Computed values

Crystal & Case & Theory & Remark & Result \\
\hline
P substituting for Cu at the coincidence interface of Al-terminated θ-CuAl2(001) with TiN(001) & one solute atom per 0.72 nm², matched at 1:4 surface cells, rotated by 0°, TiN strained by 0.3% and 0.3% & RPBE & not checked against measurements; an idealized interface, with no sites tried inside the TiN; the solute relaxes over 1 Å off that site & segregation energy at the most stable site, relative to a substitutional site in bulk CuAl$_2$ (negative = favorable segregation) -0.07 eV \\
charge-compensated Al/Si co-doped polar orthorhombic Hf$_{0.5}$Zr$_{0.5}$O$_2$ (Pca2_1) with Al on 6.25% and Si on 3.12% of cation sites and vacancies on 1.56% of O sites & stress-free, one quasi-random Zr15Hf14Al2SiO63 cell, uniform polarization reversal with the polar and spacer layers swapping roles & r2SCAN+rVV10 & the polar phase is strongly distorted & mean anion displacement relative to the cations 0.350 Å; average dynamical charge per anion along the switching path -1.96 e \\
the gas-phase dissociation GeMe3(NH2) → GeMe2(NH2) + CH3 & - & PBE0-D3(BJ)//ωB97X-D3(BJ) & not checked against measurements & BDE(0 K) 3.22 eV \\
Se adatom on a freestanding h-BN monolayer & - & r2SCAN+rVV10+SOC & the conduction band edge is a weakly bound state; such values missed their lab check & trap depth E$_c$ − E$_t$ (0/1−) 2.07 eV \\
a-SiO$_2$ (4.1 OH/nm²) & inhibitor layer of pyrrole (bound by pyrrole + OH* → C4H4N* + H2O), 1.45 nm² cell & rev-vdW-DF2//r2SCAN+rVV10 & r2SCAN+rVV10 missed its lab check on layers' densities and losses; one patch of a glass that a learned potential made; the full layer is unfavourable at 200 °C and 100 Pa; the slab has a lower form; this layer may not form & reaction energy per additional molecule on increasing the coverage from 2.1 to 2.8 nm⁻² 0.73 eV; reaction energy per additional molecule on increasing the coverage from 2.8 to 3.4 nm⁻² 1.15 eV \\
layered hexagonal Al$_{0.75}$Sc$_{0.25}$N alloyed with Y (16.7% of the cation sublattice), flat layers imposed & clamped to the wurtzite phase's (0001) plane at +2% biaxial strain, one quasi-random Al28Sc12Y8N48 cell & HSE06 on r2SCAN+rVV10 geometries & this method missed its lab check & computed E$_{gap}$ (counting any defect levels) 2.38 eV \\
F on O's site in amorphous In-Ga-Zn oxide (In:Ga:Zn = 1:3:6) & at an O site originally bonded to Ga at 1.82 Å, Ga at 1.90 Å, Zn at 2.02 Å, Fermi level at the conduction band minimum, against ½F2 and ½O2 & DD-PBE0 & a learned potential made the glass; not checked against measurements; one site in one model; a lower form of another sort isn't counted & formation energy of the defect in the -1 charge state -0.17 eV \\
zinc-blende SiGe & Sb$_{Si}$–H$_{i}$ center, an ordered alloy, net spin 0 μB at charge +2 and 1 μB at charge +1, in a metastable form at charge +1 & DFT-r2SCAN & one charge is never the lowest (negative U); the pair isn't bound at some charges; such values missed their lab check & emission bandwidth at 0 K for electron capture by a center of charge +2 0.08 eV; luminescence band width at 0 K for capture of a hole by the defect with charge +1 0.08 eV \\
an extra Pd atom in amorphous TiN & relaxed from the largest voids, mean over sites & RPBE on r2SCAN geometries & not checked against measurements; a learned potential made the glass; the glass settled further at some sites & dissolution energy relative to bulk Pd 0.21 eV \\
a shorted capacitor of wurtzite Al0.67Sc0.33N (0001) between Mo(110) electrodes & 8 cation planes thick, ordered alloy with zigzag chains of the rarer cation, bcc Mo strained to fit the film, abrupt single-domain model & RPBE on r2SCAN+rVV10 geometries & the same calculation in HSE06 missed its lab check & n-type Schottky barrier with polarisation pointing away from the interface 0.92 eV; electron injection barrier at the electrode to which the polarization points 1.27 eV; E$_F$ − E$_V$ at the interface that the polarisation points away from 2.08 eV; hole Schottky barrier height with polarization pointing toward the interface 1.73 eV \\
GaAs & Si$_{i}$ center, charge +2 & DFT-r2SCAN & - & radial distance R of the 4 nearest As atoms from Si 2.50 Å; stretching force constant between silicon and each of its 4 nearest arsenic atoms 3.2 eV/Å²; radial distance R of the 6 nearest Ga atoms from Si 2.98 Å; stretching force constant between silicon and each of its 6 nearest gallium atoms 2.0 eV/Å² \\
bare (0001) face of ruthenium & reaction HfCl4 → HfCl3* + Cl* at a full inhibitor layer of aniline (bound by aniline → C6H6N* + ½ H2; 1.9 per nm²), 1.57 nm² cell & r2SCAN+rVV10 & not checked against measurements & transition-state level, with the zero of energy at the separated reactants -3.33 eV; ΔE‡ (from the adsorbed state) 0.00 eV; E$_{TS}$(inhibited) − E$_{TS}$(uninhibited), each at its best site -0.51 eV; reaction energy from the separated reactants to the adsorbed products -3.59 eV \\